* V_O with 2 added H near the a-HfO2/a-SiO2 interface, depth in a-SiO2 = 5.5 Å, relative to interface 1: HSE06 (remark: one site in one model; the passivant doesn't stay bonded at the defect; its depth differs with its charge; this method missed its lab check) thermodynamic charge-state transition energy (+4/+2) measured from the valence band top of amorphous HfO2 0.69 eV, thermodynamic charge-state transition energy (+2/0) measured from the valence band top of amorphous HfO2 2.77 eV